Computed values

Calculations on AlFe2Zr2 (space group Immm) (uniaxial strain ε = -3% along [100]) with EAM (force field) yield a volume of 16.5 Å³/atom.

With DFT (PBEsol), we obtain for In2Ni3Sb (space group P6/mmm) a formation energy of -0.19 eV/atom.

Calculations on AlCoIrTi (space group F-43m) (under an applied pressure of 16 GPa) with r2SCAN+rVV10 yield a net magnetic moment of 0.25 μB/atom.

With hybrid DFT (HSE06), we obtain for AlRuSc2 (space group Fm-3m) a volume of 17.6 Å³/atom.

With DFT (r2SCAN), we obtain for ZrMgN2 (space group R-3m) (-3% isotropic strain within the (0001) plane) a calculated smallest direct gap of 2.134 eV.

Calculations on Mg6NPBi2 (space group Fm-3m) with SevenNet-l3i5 (machine-learned potential) yield a formation energy of -0.46 eV/atom.

With DFT (r2SCAN), we obtain for ZnPdPtSi2 (space group C2) a calculated band gap of 0.00 eV.

With PET-OMat-S (machine-learned potential), we obtain for ScAsS3 (space group R3c) a shear modulus (Hill average) of 17.07 GPa, a Young's modulus (Hill average) of 40.73 GPa, an elastic constant C11 of 46.09 GPa, an elastic constant C12 of 13.29 GPa, an elastic constant C13 of 10.54 GPa and an elastic constant C33 of 39.19 GPa.

Calculations on CaB2O4 (space group Cccm) with DFT (PBEsol) yield a mean electron effective mass of 1.15 m_e.

Calculations on Cd5STe4 (space group I-4) (+1.12% [001]/[110] shear strain) with hybrid DFT (HSE06) (remark: without LO-TO splitting) yield a highest zone-center phonon frequency of 250 cm-1.

With mBJ, we obtain for CdMg3O4 (space group C2/m) a mean electron effective mass of 0.39 m_e.

With DFT (PBEsol), we obtain for CsNaZn2P2 (space group P4mm) a hole mass (harmonic mean over directions) of 0.444 m_e, a shear modulus (Hill average) of 12.60 GPa, a Young's modulus (Hill average) of 32.43 GPa, an elastic constant C11 of 84.21 GPa and an elastic constant C12 of 9.84 GPa.

Calculations on SnGeSe2 (space group Cm) with SevenNet-0 (machine-learned potential) yield a volume of 26.7 Å³/atom.

Calculations on rock-salt NbC (space group Fm-3m) (+3.6% shear strain between [110] and [001]) with DFT (PBEsol) yield a density of states within about 0.2 eV of the Fermi level of 0.361 states/eV per atom, a mean Fermi velocity of 8.061 10⁵ m/s, an energy relative to the unstrained cell of 7.548 meV/atom and a shear stress of 6.298 GPa.

Calculations on B2Ga2Al3Sb7 (space group R3m) with r2SCAN+D3(BJ) (remark: doubtful: it includes the strain energy of another functional's geometry) yield a formation energy of 0.10 eV/atom.

With DFT (PBEsol), we obtain for ZnCu6Ge (space group P-6m2) a volume of 12.0 Å³/atom.

With DFT (PBEsol), we obtain for Cu2LaMg (space group P6_3/mmc) a density of states within about 0.2 eV of the Fermi level of 0.818 states/eV per atom, a shear modulus (Hill average) of 20.08 GPa, a Young's modulus (Hill average) of 54.72 GPa, an elastic constant C11 of 95.70 GPa, an elastic constant C12 of 48.20 GPa and an elastic constant C13 of 60.77 GPa.

Calculations on BaSrTiNbO6 (space group F-43m) with DFT (PBEsol) yield a density of states within about 0.2 eV of the Fermi level of 0.203 states/eV per atom, a shear modulus (Hill average) of 105.1 GPa, a Young's modulus (Hill average) of 264.6 GPa, an elastic constant C11 of 344.4 GPa, an elastic constant C12 of 102.5 GPa and an elastic constant C44 of 95.64 GPa.

Calculations on HfSi2S6 (space group P-31m) with DFT-LDA yield a calculated band gap of 0.81 eV.

Calculations on Zn2Si2PAs3 (space group C2) (+1% isotropic strain within the (001) plane) with hybrid DFT (HSE06) yield a calculated smallest direct gap of 1.847 eV.

Calculations on Au4Ti (space group I4/mmm) with DFT (r2SCAN) (remark: doubtful: it relaxed to a cell whose proportions differ from the given one's by over 8%; without LO-TO splitting) yield a highest zone-center phonon frequency of 220 cm-1.

With PET-OMat-S (machine-learned potential), we obtain for Mo2Hf2C3N (space group Pmmm) a formation energy of -0.59 eV/atom.

With PET-MAD-S 1.6+D3(BJ) (machine-learned potential), we obtain for BaZnH2O2At2 (space group Cm) a lowest optical phonon at the zone centre (negative if imaginary) of -64.53 cm⁻¹.

Calculations on Li2GaAlO4 (space group I-4) with DFT (r2SCAN) (remark: doubtful) yield a hole mass (harmonic mean over directions) of 3.460 m_e.

Calculations on Cu2STe (space group P-4m2) with hybrid DFT (HSE06) yield a bulk modulus of 71 GPa.

Calculations on Sn3TeSe5 (space group P3m1) with HSE06+D3(BJ) yield a calculated band gap of 0.00 eV.

With DFT (r2SCAN), we obtain for Li2HgSiSe2Te2 (space group Fmm2) a volume of 27.3 Å³/atom.

Calculations on MnAs2 (space group Pnnm) with DFT (PBEsol) yield a calculated band gap of 0.00 eV.

With PET-OMAD-S (machine-learned potential), we obtain for ZnNa4 (space group I4/mmm) a volume of 30.3 Å³/atom.

Calculations on NiPd3Fe2 (space group C2/m) with SOGGA11 yield a density of states within about 0.2 eV of the Fermi level of 1.045 states/eV per atom, a spin polarisation near the Fermi level of -70.02 % and a largest spin moment on one atom of 3.061 μB.

With DFT (PBEsol), we obtain for Al2CO (space group P-4m2) (remark: without LO-TO splitting) a highest zone-center phonon frequency of 797 cm-1.

With DFT (r2SCAN), we obtain for Cd2Cu2Ba2S5 (space group C2/m) (uniaxial strain ε = -1% along [001]) (remark: without LO-TO splitting) a highest zone-center phonon frequency of 303 cm-1.